Simulation summary

With r2SCAN meta-GGA, we obtain for the neutral Fe vacancy (V_Fe) (next to 6 Fe and 2 Ti) in TiFe7 in Im-3m (32-atom supercell) (remark: doubtful) an average outward displacement of the defect's nearest neighbors of -0.111 Å and a greatest distance moved by any host atom of 0.209 Å.
With r2SCAN meta-GGA, we obtain for a neutral Cu vacancy (next to 2 Au, 6 Cu and 4 Pt) in Pt2AuCu5 in I4/mmm (32-atom cell) an average outward displacement of the defect's nearest neighbors of -0.021 Å and a greatest distance moved by any host atom of 0.076 Å.
Calculations on a neutral F vacancy in BaMnPF in P4/nmm (32-atom cell) with DFT (PBEsol) yield an average outward displacement of the defect's nearest neighbors of -0.034 Å and a greatest distance moved by any host atom of 0.197 Å.
With r2SCAN meta-GGA, we obtain for a neutral Ag vacancy in Ni2AgTe3 in P-3m1 (36-atom cell) an average outward displacement of the defect's nearest neighbors of 0.069 Å and a greatest distance moved by any host atom of 0.076 Å.